trigonal TaNb2C3 in P-3m1 | PET-MAD-S 1.6 (machine-learned potential) | frequency of the lowest Γ-point optical mode (negative values denote imaginary frequencies): 87.84 cm^-1
orthorhombic Hf2TiMoSi4 in Pmm2 | GGA-PBE | formation enthalpy: -0.37 eV atom⁻¹
monoclinic LaYSc2O6 in Pm, under 1.5 GPa pressure | GGA-PBE | d_max from Sc to its first coordination shell: 2.369 angstrom | relative change in volume ΔV/V0: -1.210 %
cubic BaCaHf2O6 in Fm-3m | GGA-PBEsol | frequency of the lowest Γ-point optical mode (negative values denote imaginary frequencies): -183.5 cm^-1
trigonal Ga3Al2InN3P3 in P31m, +1.5% biaxial strain parallel to (11-20) | GGA-PBE | volume: 16.6 Å³ per atom
trigonal CdPbAsCl in P3m1 | rev-vdW-DF2 | volume: 27.5 Å³ per atom
orthorhombic PdPt2Ni in Pmmm, -1.2% axial strain in the [010] direction | EAM (force field) | ΔE vs. the undeformed cell: 0.606 meV per atom | uniaxial stress (tension positive): -1.132 GPa
orthorhombic HfZr2TiO8 in Pmm2, under 10 GPa pressure | GLLB-SC | calculated band gap: 4.95 eV
rhombohedral Pb4S3Se in R-3m, -2.4% axial strain in the [0001] direction | PET-MAD-S 1.6 (machine-learned potential) (remark: without LO-TO splitting) | highest phonon wavenumber at q = 0 (without LO–TO splitting): 236 cm^-1
SnSi13 in R3, on the lattice of GeSi13 | r²SCAN | calculated band gap: 0.72 eV
tetragonal NaCuVN2 in P-4m2 | DFT-LDA | electronic DOS in a window of about ±0.2 eV centered on the Fermi energy: 0.413 states/eV per atom | spin polarization around the Fermi energy: 4.82 % | highest spin moment of any atom: 0.740 Bohr magnetons
tetragonal Nb2CoB2 in P4/mnc | GGA-PBE | highest spin moment of any atom: 1.180 Bohr magnetons
trigonal Nb3MoS7Se in P3m1, +1.5% biaxial (0001) strain at constant perpendicular cell length | GFN1-xTB (tight binding) | electronic DOS in a window of about ±0.4 eV centered on the Fermi energy: 0.746 states/eV per atom | ΔE vs. the undeformed cell: 3.824 meV per atom | avg. in-plane stress (+ = tension): 2.144 GPa
K2Na3Ag3Se4 in Cm, +2% biaxial strain in the (001) plane, other dimensions held | GGA-PBE | ΔE vs. the undeformed cell: 3.212 meV per atom | avg. in-plane stress (+ = tension): 0.942 GPa
orthorhombic RbGaOSe in Pmm2 | MACE-MPA-0 (machine-learned potential) | volume: 24.0 Å³ per atom
tetragonal MnFeCo3Ni3 in P4mm | GGA-PBEsol | total magnetic moment per atom: 1.34 μ_B/atom